Computed values

non-crystalline InGaZnO4 formed by cooling at 270 kelvin per picosecond, O atom (bonded to 4 In at 2.07 to 2.28 Å), no defects, quench #7
functional: r2SCAN with semicore states
remark: such values missed their lab check; a learned potential made the glass
NQCC C_Q for ¹⁷O: 2.71 MHz